Computed values

Formula & Space group & System & Method & Lowest optical-branch frequency at the BZ center (negative for an imaginary mode) [cm-1] \\
\hline
trigonal AlIn$_7$As$_3$Sb$_5$ & P3m1 & - & PET-OMat-S (machine-learned potential) & 18.25 \\
orthorhombic AlSc$_3$N$_4$ & Cmmm & +1% uniaxial strain along [001] & PBEsol & 179.3 \\